First-principles data

1. ordered Hf0.5Zr0.5Zn2, (100)-oriented film, film thickness ca. 8 Å, Miller–Bravais indices {11-20} in the hexagonal parent, Hg substitution at the outermost Zn positions: GGA-PBEsol work function Φ 4.9 eV
2. Co2Cu5 (Immm), (100) surface, 3.7 Å film: r²SCAN+rVV10 work function Φ 4.4 eV